Simulation summary

1. β-Si3N4(0001) (clean, reconstructed surface), one impact of a neutral 25 eV O atom, perpendicular incidence, aimed at a spot 0.1 Å from the uppermost Si, trajectory missing an Si 0.6 Å below the top by 0.10 Å and an N at the top by 1.66 Å, substrate temperature 0 K, depths below the highest host atom, negative above it: r2SCAN molecular dynamics (remark: one trajectory, not a mean) depth of the projectile (at 28.7 fs) -1.06 Å, depth of the projectile (at 39.3 fs) -1.61 Å, depth of the projectile (at 49.4 fs) -2.11 Å
2. surface-fluorinated monoclinic HfO2(-111) (F areal density 18.3 nm⁻²), one impact of a neutral 50 eV Ne atom, normal incidence, impact parameters 1.14 Å to F (1.0 Å above the surface) and 1.30 Å to Hf (0.5 Å below), slab at 0 K, depth measured from the topmost host atom, positive inward: r2SCAN molecular dynamics (remark: one trajectory, not a mean) depth of the projectile (at 20.3 fs) 0.23 Å, depth of the projectile (at 24.2 fs) 0.79 Å, depth of the projectile (at 27.7 fs) 1.23 Å, depth of the projectile (at 57.9 fs) 2.72 Å, depth of the projectile (at 155.1 fs) 1.60 Å, depth of the projectile (at 286.7 fs) 1.42 Å
3. clean (100) surface of silicon with buckled dimers in a p(2×2) arrangement, one impact of a neutral 25 eV F atom, normal impact on a slab at 0 K, aimed 0.1 Å away from the topmost Si, with a top Si atom 0.10 Å off the incident axis and another Si, 1.4 Å deep, 1.82 Å off it, taken when the force acting on the projectile is strongest: r2SCAN molecular dynamics (remark: the pseudopotentials make the closest collision's repulsion too low; the slab is thin for this impact; one trajectory, not a mean) depth of the projectile (below the host's highest atom, negative above it) -0.94 Å
4. free monolayer of h-BN, one impact of a neutral 5 eV Cl atom, incident along the normal, aimed at a point 0.1 Å from the highest B atom, on a line that passes 0.10 Å from B at the top and 1.38 Å from N at the top, slab at 0 K, depths below the host's highest atom, negative above it: r2SCAN molecular dynamics (remark: one trajectory, not a mean) depth of the projectile (at 1.3 fs) -3.53 Å, depth of the projectile (at 13.1 fs) -2.90 Å, depth of the projectile (at 24.9 fs) -2.28 Å, depth of the projectile (at 39.2 fs) -1.65 Å, depth of the projectile (at 41.2 fs) -1.60 Å, depth of the projectile (at 81.5 fs) -1.91 Å